First-principles data

Within r²SCAN, Bi_Si in beta-Si3N4 (defect charge of +1) is found to have a Bader charge on a single N atom at 2.0 Å from the defect centre, the lower of 2 distinct values there of -1.98 e, a N Bader charge averaged over 3 atoms of the type with the higher signed value among 2 types 2.0 Å from the defect center of -1.90 e, a net Bader charge of one nitrogen atom located 2.9 Å from the centre of the defect of -2.30 e, an average partial charge from Bader analysis of 2 silicon atoms 3.0 Å away from the defect center of 3.09 e, a net Bader charge of one silicon atom located 3.1 Å from the centre of the defect of 3.09 e and an average partial charge from Bader analysis of 5 silicon atoms 3.2 Å away from the defect center of 3.09 e.

Within r²SCAN, P_Al in wurtzite AlN [P63mc] (charge -2, atom: N with 1 P at 1.85 Å and 3 Al at 1.85 to 1.90 Å, 1.8 Å from the defect) is found to have a QTAIM atomic charge of N in the ground state of -2.24 e and a change in N Bader charge relative to the perfect crystal of 0.16 e.

Within r²SCAN, interstitial Ru in wurtzite GaN [P63mc] (charge +2, atom: N with 4 Ga at 1.98 to 2.06 Å and 1 Ru at 2.25 Å, 2.2 Å from the defect) is found to have a QTAIM atomic charge of N in the ground state of -1.55 e and a change in N Bader charge relative to the perfect crystal of 0.06 e.

Within r2SCAN on r2SCAN+rVV10 geometries, an N atom (bonded to 2 H and C, and to Hf of the surface) of intact adsorbed (3-aminopropyl)triethoxysilane on OH-terminated m-HfO2(-111) (terminal OH: 2.3 nm⁻², bridging OH: 2.3 nm⁻²) (areal coverage of 0.76 per square nanometer) (remark: partly dissociated, with a bond stretched by over 18%; a bond of the surface opens) is found to have a Q_Bader of N (ground state) of -1.23 e, a final-state Bader charge of N, including the core-hole charge of -1.26 e and a change in adsorbate Bader electron population from the ground state to the core-hole state (overestimates electron transfer) of 0.17.